Simulation summary

When a neutral As atom on Sb's site in clean AlSb(110) surface (1.61 nm² cell) is calculated with RPBE//r2SCAN+rVV10 (remark: r2SCAN+rVV10 missed its lab check), the segregation energy from the sixth atomic layer to the top atomic layer (negative if favourable) is 0.13 eV, the segregation energy from the sixth atomic layer to the second atomic layer (negative if favourable) is -0.03 eV, the segregation energy from the sixth atomic layer to the third atomic layer (negative if favourable) is 0.06 eV and the segregation energy from the sixth atomic layer to the fourth atomic layer (negative if favourable) is -0.01 eV.